Simulation summary

At the HSE06-D3(BJ)//r2SCAN+rVV10 level, the etch step (*Si)GeH3 + *Ge-H → *Si + *Ge + GeH4(g) (GeH4 leaving, with a neighbour's H; once the site has reacted with 2 H2) on Si0.5Ge0.5(100)-(2×1), with one H on each dimer atom (at the Ge that starts bonded to H at 1.53, H at 1.53, H at 1.54 and Si at 2.40 Å, whose 2.40 Å bond breaks, 1.22 nm² cell) (remark: r2SCAN+rVV10 missed its lab check on barriers; one random arrangement of the alloy) shows an activation energy of 1.79 eV.
According to RPBE//rev-vdW-DF2, the reaction 3 Al(C2H5)3(g) + 2 NiCp(NO)(g) → Ni2Al3(s) + 2 CH2CHCHCH2(g) + 6 C2H4(g) + 3 C2H6(g) + 2 CO(g) + 1/2 H2(g) + N2(g) (remark: this method missed its lab check, putting depositions too far uphill) has a reaction energy without zero-point or thermal corrections of -2.84 eV, a reaction free energy at 200 °C with each gas at 1 bar of -9.62 eV, a reaction free energy at 300 °C with each gas at 1 bar of -10.91 eV and a reaction free energy at 400 °C with each gas at 1 bar of -12.18 eV.
At the r2SCAN level, an O atom (bonded to 2 In and 2 Zn; 3.39 Å from the defect) at an O vacancy with one H 3.7 Å away (charge -1; as H on metal; the missing O was bonded to 4 Zn; the metals nearest to the vacant site are Zn at 1.3 Å, Zn at 1.7 Å, Zn at 1.7 Å, Zn at 2.8 Å and In at 3.3 Å) in indium zinc oxide (amorphous, 1 In per 3 Zn) (remark: such values missed their lab check; a learned potential made the glass; it may ionize in a larger cell; metals trap two of the electrons, and in HSE06 such forms are almost never as stable as charge +1; includes a lasting rearrangement of the glass) shows a ¹⁷O quadrupole coupling C_Q (eQV_zz/h) of -1.38 MHz and an EFG asymmetry parameter η of 0.59.
At the PW6B95-D3(BJ)//ωB97X-D3(BJ) level, the gas-phase protolysis Ru(CH3)Cp(CO)2 + HCl → Ru(CH3)Cl(CO)2 + CpH (remark: the same calculation in ωB97M-V missed its lab check on transition metals' reaction enthalpies) shows an enthalpy change from reactants to products at 298 K of 115.3 kJ mol⁻¹.
At the r2SCAN level, an O atom (bonded to 4 In at 2.12 to 2.52 Å) in indium gallium oxide (amorphous, 3 In per 1 Ga) (defect-free, quenched sample 8) (remark: such values missed their lab check; a learned potential made the glass) shows a ¹⁷O quadrupole coupling C_Q (eQV_zz/h) of 2.10 MHz and an EFG asymmetry parameter η of 0.30.
At the r2SCAN level, an O atom (bonded to 3 Ga; 2.95 Å from the defect) at an O vacancy with one H 2.2 Å away (charge -1; as H on metal; the missing O was bonded to 2 Ga and 1 Zn; the metals nearest to the vacant site are Ga at 1.6 Å, Ga at 1.7 Å, Zn at 2.4 Å, Ga at 3.0 Å and Ga at 3.1 Å) in gallium zinc oxide (amorphous, 5 Ga per 1 Zn) (remark: such values missed their lab check; a learned potential made the glass; metals trap two of the electrons) shows a ¹⁷O quadrupole coupling C_Q (eQV_zz/h) of 4.45 MHz and an EFG asymmetry parameter η of 0.70.
According to r2SCAN, an O atom (bonded to 2 In and 3 Zn at 2.00 to 2.49 Å) in indium zinc oxide (amorphous, 1 In per 2 Zn) (defect-free, quenched sample 3) (remark: such values missed their lab check; a learned potential made the glass) has a ¹⁷O quadrupole coupling C_Q (eQV_zz/h) of 3.15 MHz and an EFG asymmetry parameter η of 0.30.
At the r2SCAN+rVV10 level, an MFM capacitor at 0 V (ferroelectric: Pca21 HfO<sub>2</sub> (111), both electrodes: Cr (111)) (6 cation planes thick, bcc Cr strained to fit the film, abrupt single-domain model, polarization counted from cubic fluorite, at the interface that the polarization points away from) (remark: not checked against measurements; the electrode is strained by up to 5.6%) shows a film–electrode spacing, measured from the outermost cations to the first electrode plane of 2.37 Å, an out-of-plane buckling of the electrode's atomic layer adjacent to the film of 0.20 Å, a total Bader charge in the interface-side half of the electrode slab of 2.80 e/nm², an average net charge on the film's outermost oxygen atoms from Bader analysis of -1.33 e and a furthest extent of the film's oxygen beyond its last cation layer towards the electrode of 1.24 Å.
At the rev-vdW-DF2 level, Al(N(CH3)2) adsorbed on Al/Cu-terminated η2-CuAl(001) (axes b < c < a) shows a ΔΦ<sub>ads</sub> at an area of 1.23 nm² per adsorbate of -0.39 eV and an upper end of the adsorbate's harmonic vibrational spectrum of 3008 1/cm.
According to r2SCAN, Zn at an Ru site in a-Ru<sub>80</sub>P<sub>20</sub> (mean over sites) (remark: this method missed its lab check; a learned potential made the glass; sites were chosen for an easy hop of the host's atom) has a Q − Q<sub>self</sub> for the vacancy hop, with Ru as the self-diffusing atom (barrier difference less binding) of -0.88 eV.
According to r2SCAN+rVV10, an N atom (in C8H19N2OW; bonded to C and W, and to Hf of the surface) of the adsorbed product of the step O-W(NtBu)2(NMe2)* + H2O → O-W(NtBu)2(OH)* + HNMe2 (earlier: W(NtBu)2(NMe2)2 binds at O-H and loses NMe2 as HNMe2) on hydroxylated m-HfO<sub>2</sub>(-111) with terminal and bridging OH coverages of 2.3 and 2.3 nm⁻² (coverage 0.76 per nm²) (remark: the product may have lower forms) has an internuclear distance of the nitrogen-carbon bond of 1.49 Å, an internuclear distance of the nitrogen-tungsten bond of 1.88 Å, a N–Hf(surf) bond length of 2.32 Å and a vertical offset Δz from the highest non-H atom of the pre-adsorption surface of 0.7 Å.
According to ωB97M-V//ωB97X-D3(BJ), the gas-phase dissociative electron attachment e⁻ + B(NH2)(NHtBu)2 → B(NHtBu)2⁻ + NH2 (remark: not checked against measurements) has a thermodynamic energy threshold E<sub>thr</sub> at 0 K of 5.01 eV.
At the r2SCAN+rVV10 level, the tetragonal (P42/nmc) phase of HfO<sub>2</sub> doped with Sc on 6.25% of cation sites, with 1.56% of the O sites vacant for charge compensation (clamped to the polar phase's (001) plane at 0% biaxial strain, in its own lowest orientation, one quasi-random Hf30Sc2O63 cell) (remark: the tetragonal cell is distorted, and is tetragonal only on average) shows an effective coordination of Sc atoms of 5.9 and an average bond length of O of 2.132 Å.
According to transition-state theory on r2SCAN+rVV10, one Ne atom in vitreous ZrSiO<sub>4</sub> (at one cell's bottleneck, in a ring of 3 Zr, 2 Si and 5 O atoms, centred 1.99 Å from the nearest atom of the undisturbed glass, closest contact Ne to O 2.25 Å) (remark: not checked against measurements; a learned potential made the glass; uncertain by an order of magnitude or more; a real film may be far more permeable) has a decimal logarithm of the permeability P (mol m⁻¹ s⁻¹ Pa⁻¹) of that simulation cell in the dilute-gas limit at 25 °C of -40.9, a decimal logarithm of the permeability P (mol m⁻¹ s⁻¹ Pa⁻¹) of that simulation cell in the dilute-gas limit at 200 °C of -30.9, a decimal logarithm of the permeability P (mol m⁻¹ s⁻¹ Pa⁻¹) of that simulation cell in the dilute-gas limit at 400 °C of -25.8 and a decimal logarithm of the permeability P (mol m⁻¹ s⁻¹ Pa⁻¹) of that simulation cell in the dilute-gas limit at 900 °C of -20.6.
At the r2SCAN on HSE06 geometries level, an iridium-for-gallium substitution in monoclinic indium gallium zinc oxide [P2/m] (Ga and Zn ordered in rows, charge 0, spin 1, about Cs symmetry, nucleus: Ga with 5 O at 1.86 to 2.21 Å, 3.39 Å from the atom with the most spin, mean of 2 alike) (remark: the isotropic part lacks core polarization; in a test radical the isotropic part was over 25% off the all-electron value) shows a ⁶⁹Ga isotropic hyperfine coupling of 62.0 MHz and a Ga-69 dipolar hyperfine constant A<sub>dip</sub> (A∥ = A<sub>iso</sub> + 2A_dip) of 2.74 MHz.
At the RPBE//rev-vdW-DF2 level, CH3I adsorbed on Pt(111) (remark: the same calculation in rev-vdW-DF2 missed its lab check on binding energies) shows a harmonic free energy of adsorption at 10 Pa and 200 °C of 0.89 eV, a harmonic free energy of adsorption at 10 Pa and 300 °C of 1.11 eV and a harmonic free energy of adsorption at 10 Pa and 400 °C of 1.33 eV.
At the PBEsol ΔSCF on r2SCAN+rVV10 geometries level, a C atom (bonded to H and 2 C, and to Ru of the surface; one of 4 alike) of intact adsorbed phenol on pristine RuAl(110) (coverage 1.00 per nm²) (remark: not checked against measurements) shows a core-level C 1s binding-energy shift (relative to C bonded to H and 2 C in gaseous phenol, a weighted mean over 5 such atoms, after adding the adsorbate-free surface's work function) of -1.15 eV.
According to TASK on r2SCAN geometries, Pb-substituted SiGe (F-43m, 1.56% Pb occupancy on the Ge site, 3.7×10²⁰ cm⁻³) (ordered alloy, periodic array of neutral dopants, at the undoped r2SCAN lattice, no spin-orbit coupling) (remark: the same calculation in HSE06 missed its lab check) has a theoretical doping-induced change in the separation of the host-like conduction and valence band edges of -0.032 eV.
At the PBEsol on HSE06 geometries level, Zn on Si's site next to interstitial Li in diamond cubic Si [Fd-3m] (charge 0, spin 1/2, about C1 symmetry, nucleus: Si with 3 Si at 2.33 to 2.37 Å, 1 Zn at 2.45 Å and 1 Li at 2.65 Å, 3.85 Å from the atom with the most spin) (remark: probably depends on the cell's size; the isotropic part lacks core polarization) shows a Fermi-contact hyperfine coupling a for silicon-29 of -23.7 MHz and a silicon-29 dipolar hyperfine coupling constant (A∥ − A<sub>iso</sub>)/2 of -8.66 MHz.
At the RPBE//rev-vdW-DF2 level, the decomposition of Si<sub>3</sub>H<sub>8</sub>* to SiH<sub>3</sub>SiH<sub>2</sub>SiH<sub>2</sub>* + H* over silicon-terminated tetragonal WSi<sub>2</sub>(112) with preadsorbed chlorine (8.0 atoms/nm²) (1.24 nm² cell) (remark: the surface itself rearranges; the layer rearranges into a lower form than its reference; the layer has a lower arrangement that the search missed; counts from the reactant's rearranged layer; the top may be too high, as its layer is in a higher form than the reactant's; may include a further rebuilding of the surface; the reactant is unbound in this method, so this means little) shows an activation barrier relative to the adsorbed reactant of 1.51 eV.
At the r2SCAN level, Zn migration by the vacancy mechanism in Ti2AlC [P63/mmc] (on Al's site, paired with a vacancy of Al) (remark: not checked against measurements) shows a vacancy–solute binding energy, positive for attraction of 0.07 eV.
According to ωB97M-V/SMD//B3LYP-D4, TS3 (ScF<sub>2</sub>(H<sub>2</sub>O)-OSc(OH)<sub>2</sub>(H<sub>2</sub>O) + H<sub>3</sub>PO<sub>4</sub>, Sc–O cleavage path, Sc<sub>2</sub>O<sub>3</sub> cluster model, aq.) (3 further explicit waters, etchant at 1 mol/L, a path on which the metal first binds the new group; at this point: Sc-O breaks) has a WBI of the Sc–O bond to the leaving group of 0.07, an intrinsic atomic orbital partial charge on the central scandium atom of 1.43 e and a charge of the departing O atom in the intrinsic atomic orbital basis of -0.69 e.
According to HSE06, interstitial Li in zinc-blende GaP [F-43m] (with the pure elements as reservoirs) (remark: a lower state may be missing; not checked against measurements) has a formation energy with the Fermi level at midgap of -0.07 eV, a most stable charge state with the Fermi level at midgap of 1 e and a defect formation energy of the +1 charge state for E<sub>F</sub> at the valence band edge of -1.20 eV.
At the DD-RSH-CAM level, a strontium-for-indium substitution in cubic ordered In<sub>0.25</sub>Al<sub>0.75</sub>As [P-43m] (an ordered alloy) (remark: this method missed its lab check on levels) shows a zero-phonon line for electron capture in charge state 0 of 1.67 eV, a relaxation energy E<sub>rel</sub> (electron capture, initial charge 0) of 0.20 eV, a ⟨ħω⟩ (e⁻ capture, initial q = 0) of 27 meV, a classical electron capture barrier ΔE<sub>b</sub> (initial charge 0) of 2.65 eV, a luminescence band maximum for radiative capture of an electron by the defect with charge 0 of 1.46 eV and an emission bandwidth at 300 K for electron capture by a center of charge 0 of 0.25 eV.